Rb2SeBr4 (I4/mmm), +1% biaxial strain in the (110) plane by SevenNet-l3i5 (machine-learned potential) -> E(ε) − E(0) 0.332 meV per atom, average in-plane stress (σ_xx + σ_yy)/2 (tensile > 0) 0.126 GPa
Li2CdI4 (P-42m, #111), -1.2% biaxial strain in the (001) plane by r2SCAN -> a-axis lattice constant 6.372 Å, lattice constant c 6.358 Å, ρ_calc 4.077 g/cc, average distance from each atom to its closest neighbor 2.776 Å, distance from iodine to the closest atom in its first coordination shell 2.769 Å, maximum first-shell I–neighbour separation r_max 2.818 Å
Cu2MgCl4 (P-42m, #111) by PBEsol0 -> computed energy band gap 4.08 eV
CsInS2 (R-3m) by AM05 -> conduction-band effective mass 0.22 m₀